Crystal; Space group; System; Method; Remark; Result
β-silicon nitride; -; defect pair of a P atom occupying a Si lattice site and a Ti atom occupying a Si lattice site, most stable geometry for each charge state; DD-r2SCAN; not checked against measurements; "Ω_rel for q = -2 with EF at the valence-band maximum 11.3 Å^3; relaxation volume of the defect with charge -2, electron chemical potential at the CBM 6.8 Å^3"
amorphous In-Ga-Zn oxide (In:Ga:Zn = 3:2:1); -; O atom (bonded to 3 In and 2 Zn at 2.06 to 2.51 Å), defect-free, quenched sample 6; r²SCAN; "such values missed their lab check; a learned potential made the glass; the sign means little, as η is near 1"; "¹⁷O NMR quadrupolar coupling parameter C_Q -1.28 MHz; quadrupolar asymmetry 0.93"
AlN; P63mc; cleavage through a sheet of S on N sites in the (10-10) plane, wurtzite structure, 1.62 S per nm² or 1 per 4 primitive cells of the plane, neutral cell, cut between atomic planes 1.79 Å apart, with Al and N outermost on both sides; r²SCAN; -; "maximum local magnetic moment at a rigid opening of 0.25 Å 0.08 μB; maximum local magnetic moment at a rigid opening of 0.45 Å 0.08 μB; maximum local magnetic moment at a rigid opening of 0.65 Å 0.07 μB; maximum local magnetic moment at a rigid opening of 0.9 Å 0.06 μB; maximum local magnetic moment at a rigid opening of 1.4 Å 0.06 μB; maximum local magnetic moment at a rigid opening of 2.2 Å 0.05 μB"
transition structure for formation of TiH3F and SiH3F via gas-phase ligand exchange of TiH2F2 with SiH4; -; singlet reaction channel; ωB97X-D3(BJ); -; "r(Ti–F) for the bond being broken 1.96 angstrom; bond order (Mayer) of the Ti–F bond undergoing cleavage 0.39; r(Si–H) for the bond being broken 1.73 angstrom; bond order (Mayer) of the Si–H bond undergoing cleavage 0.44; interatomic distance R(Ti-H) of the incipient bond 1.78 angstrom; Mayer bond order of the developing titanium–hydrogen bond 0.52"
reaction Hf(CH3OH)(MeCp)2N* → Hf(MeCp)2N* + CH3OH* on Hf/N-terminated HfN(100); -; -; r2SCAN+rVV10//rev-vdW-DF2; the same calculation in rev-vdW-DF2 missed its lab check; transition-state energy relative to the adsorbed reactant 0.08 eV
amorphous In-Ga-Zn-O (In:Ga:Zn = 1:1:2); -; Zn atom (bonded to 4 O at 1.94 to 2.03 Å), defect-free quenched configuration #7; HSE06 on r2SCAN geometries; "such values missed their lab check; a learned potential made the glass"; C_Q(⁶⁷Zn) 10.1 MHz
N3≡Al• dangling bond near the Si3N4/polar Al0.25Ga0.75N interfaces; -; 0.7 Å into the Al0.25Ga0.75N from interface 1, the metal face, (0001), of Al0.25Ga0.75N against Si3N4, total charge 0, reaction: Al-H + HF → Al-F + H2; HSE06; "one path at one site in one model; not checked against measurements"; reaction energy at infinite separation of reactants and products -1.71 eV
iron; Im-3m; Cl_i diffusion, ferromagnetic state; RPBE; "not checked against measurements; the small cell strains the interstitial, raising its energy; the small cell strains the saddle, raising its energy"; "migration barrier for 3D diffusion without ZPE correction 0.19 eV; migration energy for three-dimensional diffusion including zero-point energy 0.17 eV"
α-quartz SiO2(0001) with 9.7 geminal silanols per nm²; -; etch step (*O)2SiF2 + HCl(g) + NH3(g) → (*O)SiClF2 + *OH + NH3(g) (HCl breaking the Si-O back bond, with NH3 as the proton's relay), 1.44 nm² cell; r2SCAN+rVV10; "this method missed its lab check on barriers; a better way to the gas may need less; a higher saddle may lie on the way; a proton is already shared or passed in the adsorbed state; the saddle covers only a later part of the step"; overall reaction barrier, taken as the greatest climb from any state to a later one on the energy profile including desorption 2.24 eV
tetragonal strontium titanate; -; Zn atom occupying a Ti lattice site, net spin moment: 1 μB for charge -1, 0 μB for charge -2; HISS; "one charge is never the lowest (negative U); depends on the cell's size; may include a distortion of the host itself; from an extrapolated curve; such barriers missed their lab check, and real ones can be far lower"; "Marcus-theory energy barrier to electron capture, initial charge -1 0.67 eV; Marcus barrier height for hole trapping at the defect with charge -2 0.09 eV"
a-InGaZnO4 obtained at a quenching rate of 3 K ps⁻¹; -; "Zn atom (bonded to 4 O; 3.30 Å from the defect) at an O vacancy holding two H (charge 0; as two H on metals; the missing O was bonded to 2 In and 2 Zn; nearest metals In at 2.0 Å, Zn at 2.0 Å, Zn at 2.2 Å, In at 2.7 Å and Ga at 3.3 Å)"; LAK on r2SCAN geometries; "such values missed their lab check; a learned potential made the glass"; C_Q(⁶⁷Zn) -17.5 MHz
solid Fe(C14H16) (C14H16 has SMILES CC(CCc1ccc[cH-]1)c1ccc[cH-]1); -; P21/c molecular crystal with 4 formula units in the primitive unit cell; rev-vdW-DF2; "this method missed its lab check on differences between like compounds; probably too high, as the crystal has no thermal expansion or disorder"; molar sublimation entropy Δ_subS_m(298 K, 1 bar) 209 J/(mol K)
a 3-atom Zn cluster on bare Si(100), with buckled dimers (p(2×2)); -; lowest heaped or upright form; r2SCAN+rVV10; -; "minimum Zn–Zn distance within the cluster 2.53 angstrom; nearest-neighbor distance to a surface Si atom 2.41 angstrom; net Hirshfeld spin moment of the cluster 0.0 μB; adhesion energy relative to the free cluster frozen in its supported geometry (positive = bound) 4.12 eV"
WS2 (N = 6) in the AbA–CaC–BcB–CaC–AbA–BcB stacking order; -; sites labeled bottom to top, uppercase for anions and lowercase for cations; rev-vdW-DF2; not checked against measurements; "vacuum-aligned VBM (upper-side vacuum) -5.450 eV; CBM vs. vacuum (top surface) -4.414 eV"
a single Ni adatom on 4H-SiC(0001), with one H on each top Si atom; -; -; transition-state theory on r2SCAN+rVV10; this method missed its lab check on barriers; "k_hop per path along the easiest direction (T = 25 °C) 2500 s⁻¹; k_hop per path along the easiest direction (T = 100 °C) 190000 s⁻¹; k_hop per path along the easiest direction (T = 250 °C) 2.6e+07 s⁻¹; k_hop per path along the easiest direction (T = 400 °C) 4e+08 s⁻¹"
(-201) surface of θ (C2/m) Al2O3; -; in H2O at Δμ = -1.0 eV (reference: free H2O molecule at 0 K), lowest-γ termination found; r2SCAN+rVV10; not checked against measurements; Γ_H2O 9.7 H2O per nm²
amorphous Ga-Zn mixed oxide with a molar Ga-to-Zn ratio of 1:2; -; "O atom (bonded to 1 Ga and 3 Zn; 2.99 Å from the defect) at an O vacancy (charge 0; the missing O was bonded to 1 Ga and 3 Zn; nearest metals Zn at 1.5 Å, Ga at 1.7 Å, Zn at 2.2 Å, Zn at 2.2 Å and Zn at 3.3 Å)"; r²SCAN; "not checked against measurements; a learned potential made the glass; with the core hole its sign may differ"; "O 1s binding energy shift in the initial-state approximation, relative to the O mean in the pristine film 0.33 eV; change in the atom's initial-state O 1s binding energy on introducing the defect 0.17 eV"
SiN(CH3)2 adsorbed on the (010) surface of NiSi with mixed Ni/Si termination (lattice parameters b < a < c); -; -; r2SCAN+rVV10//rev-vdW-DF2; the same calculation in rev-vdW-DF2 missed its lab check; formation energy ΔEf with respect to gaseous CH4, NH3, SiH4 and H2 0.20 eV
amorphous Ga-Zn mixed oxide with a molar Ga-to-Zn ratio of 2:1; -; "Zn atom (bonded to 4 O; 2.37 Å from the defect) at interstitial H (charge -1; as a hydroxyl; nearest metals Zn at 2.4 Å, Ga at 2.4 Å, Ga at 2.4 Å, Zn at 2.5 Å and Ga at 2.6 Å)"; LAK on r2SCAN geometries; "such values missed their lab check; a learned potential made the glass; metals trap two of the electrons; includes a lasting rearrangement of the glass"; C_Q(⁶⁷Zn) -34.5 MHz
single hydrogen atom at an oxygen vacancy site in amorphous In-Si-Zn oxide, cation ratio In:Si:Zn = 3:1:2; -; total charge +1, r(H–In)₁ = 1.91 Å, r(H–In)₂ = 2.08 Å, r(H···O) = 2.57 Å to the nearest O; r²SCAN; "a learned potential made the glass; this method's wavenumbers just missed their lab check"; "highest-frequency H vibrational mode (harmonic) 1222 cm-1; Bader charge of the hydrogen atom -0.47 e"
InAlP2 (P-4m2) with C on 3.12% of the P sites (6.8×10²⁰ cm⁻³); -; ordered alloy, periodic array of neutral dopants, at the undoped r2SCAN lattice, no spin-orbit coupling; TASK on r2SCAN geometries; not checked against measurements; "Fermi level depth below the valence band maximum (undoped host, rigid-band approximation, same hole concentration) 0.220 eV; electronic density of states at EF from the undoped band structure, held rigid with the same number of valence band holes 6.5e+21 per eV per cm³"
gaseous Mo(NH2NH)Cp2Cl; -; -; ωB97M-V//ωB97X-D3(BJ); -; multiplicity of the most stable spin state 1
(100) surface of molybdenum, initially bare, with 5.1 fluorine atoms added per square nanometer; -; recoil ejection of MoF from the surface, MoF incl. shared ligands, outward surface-normal recoil of 7.331 eV (one trajectory), 9 Mo-Mo and 1 F-Mo surface bonds, Mo 1.48 Å below the top atom, 0.79 nm² cell, 0 K; r2SCAN molecular dynamics; -; "MoF kinetic energy perpendicular to the surface at 15.75 fs 6.07 eV; MoF kinetic energy perpendicular to the surface at 32.95 fs 4.47 eV; MoF kinetic energy perpendicular to the surface at 52.31 fs 3.23 eV; MoF kinetic energy perpendicular to the surface at 75.2 fs 2.21 eV; MoF kinetic energy perpendicular to the surface at 104.62 fs 1.43 eV; MoF kinetic energy perpendicular to the surface at 140.58 fs 0.92 eV"
amorphous In-Ga mixed oxide with a molar In-to-Ga ratio of 1:2; -; "Ga atom (neighbours O at 1.84, 1.90 and 1.94 Å; H at 1.53 Å; nearest metal Ga at 3.02 Å; 1.53 Å from the defect) at an O vacancy holding one H (charge -1; as H on metal; the missing O was bonded to 3 Ga; nearest metals Ga at 1.6 Å, In at 2.2 Å, Ga at 2.3 Å, Ga at 2.9 Å and Ga at 3.4 Å)"; r²SCAN; "such values missed their lab check; a learned potential made the glass; metals trap two of the electrons, and in HSE06 such forms are almost never as stable as charge +1"; "nuclear quadrupole coupling constant C_Q of ⁷¹Ga 26.0 MHz; quadrupolar asymmetry 0.64"
SiMe3(NMe2) adsorbed on Ge(111), with one Cl on each top Ge atom; -; non-dissociative adsorption, θ = 0.80 nm⁻²; r2SCAN+rVV10; not checked against measurements; ΔE_ads (negative means binding) -0.50 eV
isolated slab with 8 metal-atom layers built from bulk ferroelectric Pca21 Hf0.5Zr0.5O2 in the (011) orientation; -; polarized along c, alternating planes of hafnium and zirconium, F⁻ attached to the positive face and fluorine substituted for oxygen on the negative face, 2 of each per 37 Å²; r2SCAN+rVV10; "not checked against measurements; the bare film is only metastable; it may have no barrier to the lower form; only metastable"; ionization energy shift with respect to the bare film (referenced to the bulk band edge, average of both faces) -0.17 eV
magnesium fluoride; P42/mnm; rutile-type lattice, shear plane (010), shear direction [001], with relaxation of all other stresses; GGA-PBEsol; -; "true stress in shear at 38.5% strain 12.6 GPa; true stress in shear at 40.2% strain 12.2 GPa; true stress in shear at 42% strain 11.4 GPa"
the reaction SiBrI2* → SiBrI* + I* on Si-terminated ZrSi2(021) (axes c < a < b); -; -; r2SCAN+rVV10//rev-vdW-DF2; not checked against measurements; energy of reaction with all species adsorbed separately -1.07 eV
isolated slab with 6 metal-atom layers built from bulk ferroelectric Pca21 Hf0.5Zr0.5O2 in the (001) orientation; -; polarization along c, alternating Hf and Zr planes, 1×2 surface cell, 2 × (OH⁻ on +P, H⁺ on −P), 1 Ba on Hf sites and 1 O vacancy per 53 Å² cell, dopants in the surface cation layer on the +P side; r2SCAN on r2SCAN+rVV10 geometries; "not checked against measurements; includes a lasting rearrangement of the host; sensitive to the arrangement of H"; doping-induced change in the vacuum level difference (positive polar surface minus negative polar surface) 0.24 eV
VOCl3 + BCl3 → V(BCl2O)Cl4 (addition, gas phase); -; -; PW6B95-D3(BJ)//ωB97X-D3(BJ); not checked against measurements; ΔHTS (298 K, singlet, step 1 of 2, vs. separated reactants) 45.9 kJ mol⁻¹
zinc-blende Si0.5Ge0.5; -; Cu atom occupying a Si lattice site, alloy with ordered site occupancy, spin-only moment 1 μ_B at charge state 0, 0 μ_B at charge state -1; HSE06; "the spin is unsure; a lower electronic state was found; the carrier changes its orbital on the way; from an extrapolated curve; such barriers missed their lab check, and real ones can be far lower"; classical h⁺ capture barrier (CCD curve crossing, q_initial = -1) 0.18 eV
boron nitride; F-43m; boron recoil atom, PKA bonded to 4 N, 184-atom supercell, T = 0 K, recoil about 3° off [110] and 38° from the direction to a bonded neighbor, impact parameter 0.1 Å with the B atom 2.5 Å ahead; r2SCAN molecular dynamics; -; "peak kinetic energy of the most energetic secondary recoil for a primary recoil of 74 eV 23.6 eV; peak kinetic energy of the most energetic secondary recoil for a primary recoil of 81 eV 27.0 eV; peak kinetic energy of the most energetic secondary recoil for a primary recoil of 88.7 eV 31.6 eV"